DFT results

HSEsol gives a (010)-oriented TiVO4 surface in Imm2 (9.4 Å slab) a total magnetic moment per atom of 0.17 μ_B/atom.